| Crystal | Space group | Case | Theory | Result |
|---|---|---|---|---|
| zirconium ruthenium iodide ZrRuI6 | P31m | Y atom occupying a Zr lattice site, 1 out of 6 | rVV10 | net spin moment of the cell 1 μB; largest spin moment on one atom 0.218 μB |
| ClO2SbSr(010) surface | P21/m | film 12.5 angstroms in thickness | r2SCAN | surface energy 0.46 J/m2 |